First-principles data

Q: What does r2SCAN+SOC give for the neutral V_Pd defect in Y2PdAg (space group P4/mmm, tetragonal) (32-atom host supercell, chemical potentials taken from the elemental phases)?
A: The formation energy is 2.24 eV.

Task: estimate the rVV10 result for a neutral O vacancy in K2FeO6I (space group Fm-3m) (40-atom cell, from the pure elements) (remark: not the ground state; doubtful: it includes the strain energy of another functional's geometry).
Answer: formation energy 0.93 eV

Q: What does PET-OMat-S (machine-learned potential) give for the neutral V_Ni defect (next to 4 Cu and 8 Ni) in Ni3Cu (space group C2/m, monoclinic) (Cu-rich limit, 36-atom supercell)?
A: The formation energy is 1.40 eV.

Q: What does HSE06 give for the neutral V_Sn defect in SnSi5 (space group Cmc2_1, orthorhombic) (Si-rich limit, 36-atom supercell) (remark: doubtful: it includes the strain energy of another functional's geometry)?
A: The formation energy is 4.34 eV.

Task: estimate the SevenNet-0 (machine-learned potential) result for a neutral Ca vacancy in Ca2Au3Ga4Al (space group P-4m2) (30-atom cell, from the pure elements).
Answer: formation energy 2.43 eV

Task: estimate the PBEsol result for the neutral V_Hf defect in HfTiMo2N4 (space group C2/m, monoclinic) (32-atom host supercell, chemical potentials taken from the elemental phases) (remark: doubtful: it relaxed to a cell whose proportions differ from the given one's by over 8%).
Answer: formation energy 3.32 eV

Task: estimate the PET-OMat-S (machine-learned potential) result for a neutral Ta vacancy in Hf2TiTaN (space group P4/mmm) (40-atom cell, from the pure elements).
Answer: formation energy 1.35 eV

Task: estimate the HSE06 result for the neutral Al_Ag defect (next to 6 Ag, 1 Al and 7 Mg) in Mg3Ag4Al (space group R-3m, rhombohedral) (32-atom host supercell, chemical potentials taken from the elemental phases) (remark: doubtful: it includes the strain energy of another functional's geometry).
Answer: formation energy 0.75 eV

Task: estimate the WC result for the neutral Y_Ca defect in CaY2Al9 (space group R-3m, rhombohedral) (48-atom host supercell, chemical potentials taken from the elemental phases) (remark: doubtful: it includes the strain energy of another functional's geometry).
Answer: formation energy -0.30 eV

Task: estimate the r2SCAN result for the neutral V_Mg defect (next to 10 Mg and 2 Zr) in Mg14ZrNi (space group P-6m2, hexagonal) (32-atom host supercell, chemical potentials taken from the elemental phases).
Answer: formation energy 1.41 eV

Q: What does PBEsol give for the neutral Mg_i defect in Ca3Mg7Ag4 (space group C2/m, monoclinic) (42-atom host supercell, chemical potentials taken from the elemental phases)?
A: The formation energy is 0.63 eV.

Q: What does r2SCAN give for the neutral Au_Zn defect in NiAu2Zn (space group P4/mmm, tetragonal) (32-atom host supercell, chemical potentials taken from the elemental phases)?
A: The formation energy is 1.09 eV.

Q: What does HSE06 give for the neutral Cl_As defect in Ca3AsClBr2 (space group P4/mmm, tetragonal) (28-atom host supercell, chemical potentials taken from the elemental phases) (remark: doubtful: it includes the strain energy of another functional's geometry)?
A: The formation energy is 1.85 eV.

Q: What does r2SCAN give for a neutral I vacancy in Cs3Au2I (space group P4/mmm) (24-atom cell, from the pure elements)?
A: The formation energy is 3.61 eV.

Q: What does HSE06 give for the neutral C_i defect in Mg3Ni2Ga (space group Fd-3m, cubic) (24-atom host supercell, chemical potentials taken from the elemental phases) (remark: doubtful: it includes the strain energy of another functional's geometry)?
A: The formation energy is 2.53 eV.

Q: What does TM give for the neutral Cu_i defect in Rb2As3 (space group Fmmm, orthorhombic) (Rb-rich limit, 30-atom supercell) (remark: doubtful: it includes the strain energy of another functional's geometry)?
A: The formation energy is 1.57 eV.

Task: estimate the r2SCAN+D3(BJ)-ATM result for the neutral O_i defect in Ru6IrAg (space group P4/mmm, tetragonal) (32-atom host supercell, chemical potentials taken from the elemental phases).
Answer: formation energy -0.16 eV

Task: estimate the BEEF-vdW result for a neutral Ni vacancy (site 1 of 4) in Mg3HfNi8 (space group Cm) (36-atom cell, from the pure elements) (remark: doubtful: it includes the strain energy of another functional's geometry).
Answer: formation energy 1.45 eV

Task: estimate the r2SCAN+D3(BJ)-ATM result for the neutral La_i defect in La6Ga2NO (space group Fm-3m, cubic) (30-atom host supercell, chemical potentials taken from the elemental phases) (remark: doubtful: it includes the strain energy of another functional's geometry).
Answer: formation energy 2.93 eV

Task: estimate the LDA result for the neutral V_O defect (next to 1 Sb) in USb2O6 (space group C2/m, monoclinic) (36-atom host supercell, chemical potentials taken from the elemental phases) (remark: doubtful: it includes the strain energy of another functional's geometry).
Answer: formation energy 4.14 eV

Q: What does r2SCAN give for the neutral V_Y defect (site 3 of 4) in Y4MnGe8 (space group Pmm2, orthorhombic) (26-atom host supercell, chemical potentials taken from the elemental phases) (remark: doubtful)?
A: The formation energy is 4.67 eV.

Q: What does HSE06 give for the neutral V_O defect (next to 1 Ti) in Pb3Zr2TiO9 (space group P3m1, trigonal) (30-atom host supercell, chemical potentials taken from the elemental phases) (remark: doubtful: it includes the strain energy of another functional's geometry)?
A: The formation energy is 4.84 eV.

Task: estimate the r2SCAN result for a neutral B interstitial in CaPtGa (space group P-6m2) (36-atom cell, from the pure elements).
Answer: formation energy 0.80 eV

Task: estimate the PBEsol result for the neutral Zn_La defect in La2PtZn3Ga4 (space group P-4m2, tetragonal) (30-atom host supercell, chemical potentials taken from the elemental phases).
Answer: formation energy 3.61 eV

Task: estimate the HSE06 result for a neutral Si vacancy (next to 1 Ge, 2 Si and 1 Sn) in Si4GeSn3 (space group Cmm2) (32-atom cell, from the pure elements) (remark: doubtful: it includes the strain energy of another functional's geometry).
Answer: formation energy 1.74 eV

Q: What does PBEsol give for a neutral Y vacancy (next to 4 Ni and 4 Ru) in Y4RuNi3 (space group P4/mmm) (32-atom cell, from the pure elements)?
A: The formation energy is 3.94 eV.

Task: estimate the MACE-MPA-0 (machine-learned potential) result for the neutral V_Cu defect in Pt5Cu (space group P4/mmm, tetragonal) (Pt-rich limit, 24-atom supercell).
Answer: formation energy 1.26 eV

Task: estimate the PBEsol result for the neutral V_Pd defect (site 3 of 5) in ordered Zr0.25Ti0.75Pd3 (space group P4/mmm, tetragonal) (32-atom host supercell, chemical potentials taken from the elemental phases).
Answer: formation energy 2.44 eV

Q: What does r2SCAN give for the neutral V_Se defect (3-fold site) in Co5Se8 (space group I-4m2, tetragonal) (Co-rich limit, 26-atom supercell)?
A: The formation energy is 1.62 eV.

Task: estimate the LDA result for the neutral V_Ga defect (site 2 of 6) in Ga6As5Sb (space group P3m1, trigonal) (36-atom host supercell, chemical potentials taken from the elemental phases) (remark: doubtful: it includes the strain energy of another functional's geometry).
Answer: formation energy 3.22 eV

Q: What does r2SCAN give for the neutral V_In defect (site 2 of 3) in ordered In0.375Ga0.625N (space group Pm, monoclinic) (32-atom host supercell, chemical potentials taken from the elemental phases)?
A: The formation energy is 5.90 eV.

Task: estimate the PBEsol result for the neutral O_i defect in MgAgSe2O6 (space group C2/m, monoclinic) (30-atom host supercell, chemical potentials taken from the elemental phases).
Answer: formation energy -0.40 eV